Simulation summary

| Compound | System | Functional | Remark | Result |
|---|---|---|---|---|
| InGaZnO4 (amorphous, 6.9 surface OH per nm²) | N atom (in C8H19N2Ta; bonded to C and Ta) of the adsorbed product of the step O-H* + O-Ta(NtBu)(NEt2)2* → (O)2Ta(NtBu)(NEt2)* + HNEt2 (earlier: Ta(NtBu)(NEt2)3 binds at O-H and loses NEt2 as HNEt2), surface concentration Γ = 0.86 nm⁻² | r²SCAN ΔSCF on r²SCAN+rVV10 geometries | not checked against measurements; one small patch, and a learned potential made the glass; the surface is metastable, as it has a lower form; the product may have lower forms | core-level N 1s binding-energy shift (relative to N bonded to C and Ta in gaseous Ta(NtBu)(NEt2)3) -0.77 eV; initial-state part of the N 1s shift (relative to N bonded to C and Ta in gaseous Ta(NtBu)(NEt2)3) -0.08 eV; final-state (screening) part of the N 1s shift (relative to N bonded to C and Ta in gaseous Ta(NtBu)(NEt2)3) -0.69 eV |
| hexagonal gallium nitride | Be_Ga–In_Ga complex, charge -1, atom: N with 1 Be at 1.78 Å, 2 Ga at 1.92 to 1.93 Å and 1 In at 2.09 Å, 1.8 Å from the defect | HSE06 ΔSCF on r²SCAN geometries | such values missed their lab check | E_B(N 1s) − E_B(N 1s, perfect crystal) -0.98 eV |
| hydroxylated anatase TiO2(001) at a terminal OH coverage of 4.7 nm⁻² | N atom (in H3N2; bonded to 2 H and N, and to Ti of the surface; accepting an H bond from O) of the adsorbed product of the step OH* + N2H4 → NHNH2* + H2O, surface concentration Γ = 0.78 nm⁻² | r²SCAN ΔSCF on r²SCAN+rVV10 geometries | not checked against measurements; the real surface's full reconstruction is left out; the product may have lower forms | N 1s core-electron binding energy shift (ΔCEBE) relative to N bound to 2 H and N in an isolated N2H4 molecule 0.33 eV; N 1s BE shift due to initial-state effects (ref. N bound to 2 H and N in N2H4 vapour) 2.71 eV; relaxation contribution to the N 1s chemical shift, referenced to nitrogen bonded to 2 H and one N in the free N2H4 molecule -2.38 eV |
| hydroxylated (-111) surface of monoclinic HfO2 with 2.3 terminal and 2.3 bridging OH groups per nm² | N atom (in C9H23HfN3; bonded to 2 C and Hf) of the adsorbed product of the step O-Hf(NEtMe)3* + O → O-Hf(NEtMe)2(NMeCHMe)* + OH (earlier: Hf(NEtMe)4 binds at O-H and loses NEtMe as HNEtMe), surface concentration Γ = 0.76 nm⁻² | PBEsol ΔSCF on r²SCAN+rVV10 geometries | not checked against measurements; the product may have lower forms | ΔBE(N 1s) relative to N bonded to 2 C and 1 Hf in Hf(NEtMe)4(g) 0.34 eV |
| Al2O3 (amorphous, 7.2 surface OH per nm²) | N atom (in C8H25N4Zr; bonded to H, 2 C and Zr) of reacted Zr(NMe2)4 (turned into C8H25N4Zr (with H from the slab, on O)), surface concentration Γ = 0.45 nm⁻² | PBEsol ΔSCF on r²SCAN+rVV10 geometries | not checked against measurements; one small patch, and a learned potential made the glass; the surface is metastable, as it has a lower form; other products may be lower | N 1s XPS chemical shift referenced to nitrogen bonded to 2 C and Zr in gaseous tetrakis(dimethylamido)zirconium(IV) 1.42 eV |
| pristine Pt(111) | N atom (in C6H18N3Ti; bonded to 2 C and Ti) of the adsorbed product of the step Ti(NMe2)4 → Ti(NMe2)3* + NMe2*, surface concentration Γ = 0.94 nm⁻² | PBEsol ΔSCF on r²SCAN+rVV10 geometries | not checked against measurements; the program warned about the relaxation's electronic state; the product may have lower forms | N 1s BE shift vs. N bonded to 2 C and Ti in Ti(NMe2)4(g) (adsorbate-free surface WF added) 0.72 eV |
| hydroxylated monoclinic ZrO2 (-111) facet with 4.5 μ-OH groups per nm² | N atom (bonded to 2 C and Ti, and to Zr of the surface; N-C 1.47 Å, N-Ti 2.00 Å, N-surface Zr 2.44 Å) of intact adsorbed Ti(NMe2)4, surface concentration Γ = 0.75 nm⁻² | PBEsol ΔSCF on r²SCAN+rVV10 geometries | not checked against measurements; a bond of the surface opens | N 1s CLS vs. N bonded to 2 C and Ti in gaseous tetrakis(dimethylamido)titanium(IV) 0.05 eV |
| amorphous SiO2 with 4.1 F atoms/nm² | N atom (bonded to 2 C and Hf; one of 3 alike) of intact adsorbed Hf(NEtMe)4, surface concentration Γ = 0.69 nm⁻² | PBEsol ΔSCF on r²SCAN+rVV10 geometries | not checked against measurements; one small patch, and a learned potential made the glass; the surface is metastable, as it has a lower form | ΔBE(N 1s) relative to N bonded to 2 C and 1 Hf in Hf(NEtMe)4(g) 0.58 eV |
| Al2SiO5/GaN(0001) interface | N atom (bonded to 3 Ga at 1.93 to 1.95 Å and 1 Ge at 2.03 Å; bonded to the added Ge; 1.6 Å into the GaN from the interface at the Ga face (0001) of GaN) at a Ga dangling bond (backed by three N) with Ge in place of the Ga (charge 0; 0.6 Å into the GaN from the interface at the Ga face (0001) of GaN) in a stack | HSE06 ΔSCF | atoms' shifts narrowly missed their lab check; one small model of the interface | N 1s core-level shift relative to the mean binding energy inside defect-free GaN -0.01 eV |
| clean Cu2O(111) | N atom (in C5H8N2; bonded to 3 C; one of 2 alike) of reacted 1,3-dimethylimidazol-2-ylidene (turned into C5H8N2O (with O from the slab, with no bond to the surface)), surface concentration Γ = 0.81 nm⁻² | r²SCAN ΔSCF on r²SCAN+rVV10 geometries | not checked against measurements; another termination may be more stable; the surface is metastable, as it has a lower form; includes a rearrangement of the slab; other products may be lower; less sure, as electrons probably drifted into a level that the hole pulls down | N 1s binding-energy shift from the gas-phase IMe reference (N bonded to 3 C) 0.51 eV; final-state (screening) part of the N 1s shift (relative to N bonded to 3 C in gaseous IMe) -1.43 eV |
| clean GaAs(110) | N atom (in H3N2; bonded to H and N, and to Ga of the surface) of the adsorbed product of the step N2H4 → NHNH2* + H* (N2H4 dissociates at a bond to H), surface concentration Γ = 0.74 nm⁻² | HSE06 ΔSCF on r²SCAN+rVV10 geometries | not checked against measurements; the product may have lower forms | N 1s core-electron binding energy shift (ΔCEBE) relative to N bound to 2 H and N in an isolated N2H4 molecule -2.69 eV |
| Al0.25Ga0.75N grown pseudomorphically on GaN(0001) | N atom (bonded to 3 Ga at 1.87 to 1.98 Å and 1 Al at 1.94 Å; 3.3 Å from the defect's centre; 4.2 Å into the Al0.25Ga0.75N from the interface at the N face (000-1) of GaN) at an N vacancy (charge +3; 4.1 Å into the Al0.25Ga0.75N from the interface at the N face (000-1) of GaN) in a stack | PBEsol ΔSCF on HSE06 geometries | atoms' shifts narrowly missed their lab check; one small model of the interface; the alloy is an ordered stand-in; includes this model's interface dipole | N 1s core-level shift relative to the mean binding energy inside defect-free GaN 1.12 eV; N 1s binding energy shift due to initial-state effects, relative to the line averaged over the GaN interior before the defect is introduced 1.13 eV; N 1s final-state shift vs. the average peak position in the interior of the pristine GaN -0.01 eV |